At the BLYP+D3 level, B$_{Ga}$ (site 2 of 4) in orthorhombic AlGa$_{4}$InP$_{6}$ (#25) (1 in 8) (remark: doubtful: it includes the strain energy of another functional's geometry) shows a substitution energy of 1.1 eV.